Formula	Space group	Theory	CIELAB lightness L*	Redness (a*)	b* (CIELAB color)	CIELAB chroma C*
TiCu5	Cmmm	DFT (r2SCAN)	77	0.00	-8	8